First-principles data

Tl11Sr12AuBr24Cl12 [Imm2] by r²SCAN+rVV10 -> K_0 23 GPa
triclinic tricopper diborate(102) [P-1] by r²SCAN+U+rVV10 -> E_surf 0.86 J/m²
orthorhombic Ac3SbP2(001) [Immm] by r²SCAN+rVV10 -> WF 3.57 eV
epsilon-InSe [P-6m2], As on Se's site by the study of a defect (r²SCAN+rVV10, along one configuration coordinate) -> Huang-Rhys factor of the defect 15.1, room-temperature spectral width of the acceptor emission 0.26 eV